Calculated properties

At the DFT-HSE06 level, AlBN2 (No. 115) (biaxially strained by +1.5% in the (110) plane) shows a theoretical E_g^dir of 4.443 eV.